Calculated properties

Formula & Space group & System & Method & Density of states within about 0.4 eV of the Fermi energy [states/eV per atom] \\
\hline
La$_{4}$B$_{2}$N$_{5}$ & C2/m & neutral B vacancy, 33-atom supercell & GGA-PBEsol & 0.134 \\
Ba$_{3}$LaSn$_{2}$O$_{9}$ & P-3m1 & - & HISS & 0.574 \\
ScZrN & P3m1 & O incorporated on the N sublattice, site fraction 1/9 & GGA-PBEsol & 0.779 \\
Ag$_{4}$Al$_{5}$ & C2/m & Pd incorporated on the Ag sublattice (next to 5 Ag and 7 Al), site fraction 1/12 & r²SCAN & 0.282 \\
LaCuO3 & R-3c & Zn substituting for Cu, 1 in 8 & r2SCAN+SOC & 0.239 \\
MgZr$_{2}$In$_{5}$ & Pbam & - & r²SCAN & 0.391 \\
RuPtNi2Al2 & P4mm & neutral Ru vacancy, 24-atom cell & HSE06 & 0.486 \\
WAl$_{12}$ & Im-3 & Ti incorporated on the Al sublattice, 8.33% Ti doping & r2SCAN-L & 0.487 \\